Within PET-MAD-S 1.6 (machine-learned potential), mercury germanide (Hg8Ge) [I4/mmm] is found to have a lowest optical phonon frequency at Γ (imaginary shown as negative) of -71.40 cm⁻¹.